stannite Cu$_{2}$ZnSnS$_{4}$, neutral Sn vacancy (V$_{\mathrm{Sn}}$), 32-atom cell by DFT (LDA) -> theoretical gap between filled and empty levels 0.000 eV
InAl2N3 (P3m1), neutral In vacancy (site 1 of 2), 36-atom cell by DFT-PBEsol (remark: doubtful: the moment doesn't fit the electron count, so bands are partly filled on this k-mesh) -> theoretical gap between filled and empty levels 0.000 eV
TiPtSi (Pnma), neutral Ti vacancy (V$_{\mathrm{Ti}}$), 24-atom cell by HSE06+D3(BJ)-ATM -> theoretical gap between filled and empty levels 0.000 eV
ordered NbAs$_{0.75}$P$_{0.25}$ (C2) by SCAN (remark: doubtful) -> theoretical gap between filled and empty levels 0.021 eV
Ge$_{11}$Si (P1), neutral interstitial Li (Li$_{\mathrm{i}}$), 36-atom cell by GFN1-xTB (tight binding) -> theoretical gap between filled and empty levels 0.000 eV
CGeSi$_{14}$ (P-42m), P at the Si position (P$_{\mathrm{Si}}$) (site 4 of 5), 1 in 28 by DFT-PBE -> theoretical gap between filled and empty levels 0.000 eV
NiSi$_{3}$P$_{4}$ (I-42m), neutral antisite Ni on the Si sublattice (Ni$_{\mathrm{Si}}$) (site 2 of 2), 32-atom cell by PBE0 -> theoretical gap between filled and empty levels 0.000 eV, net spin moment of the cell 2 μB, largest spin moment on one atom 0.720 μB
InGaN2 (P3m1), neutral Ga vacancy (site 1 of 3), 36-atom cell by DFT (LDA) (remark: doubtful: the moment doesn't fit the electron count, so bands are partly filled on this k-mesh) -> theoretical gap between filled and empty levels 0.000 eV
GaAl$_{4}$PAs$_{4}$ (R3m), neutral As vacancy (V$_{\mathrm{As}}$) (site 3 of 4), 40-atom cell by DFT-PBEsol (remark: doubtful: the moment doesn't fit the electron count, so bands are partly filled on this k-mesh) -> theoretical gap between filled and empty levels 0.000 eV
tetragonal Zn$_{2}$TiO$_{4}$, Bi at the Ti position (Bi$_{\mathrm{Ti}}$), 1 in 4 by SCAN -> theoretical gap between filled and empty levels 0.000 eV
B$_{2}$AsSb (R3m), neutral native B interstitial (B$_{\mathrm{i}}$), 28-atom cell by DFT-PBE -> theoretical gap between filled and empty levels 0.000 eV
Hf$_{3}$SSe$_{5}$ (P3m1), neutral S vacancy (V$_{\mathrm{S}}$), 36-atom cell by DFT-PBE (remark: doubtful: the moment doesn't fit the electron count, so bands are partly filled on this k-mesh) -> theoretical gap between filled and empty levels 0.000 eV
Ga$_{10}$Al$_{2}$SiAs$_{11}$ (R3) by PBE+D3(BJ) -> theoretical gap between filled and empty levels 0.000 eV
InAlPSb (Pmm2), Mg at the Al position (Mg$_{\mathrm{Al}}$), 1 in 8 by PBE+D3 -> theoretical gap between filled and empty levels 0.000 eV
CsIO$_{3}$ (R3m), P at the O position (P$_{\mathrm{O}}$), 1 in 27 by DFT-HSE06 -> theoretical gap between filled and empty levels 1.689 eV, net spin moment of the cell 1 μB, largest spin moment on one atom 0.373 μB
ZnCd$_{2}$Se$_{2}$Te (P3m1), Bi at the Se position (Bi$_{\mathrm{Se}}$) (next to 4 Cd), 12.5% Bi by RPBE (remark: doubtful: the moment doesn't fit the electron count, so bands are partly filled on this k-mesh) -> theoretical gap between filled and empty levels 0.000 eV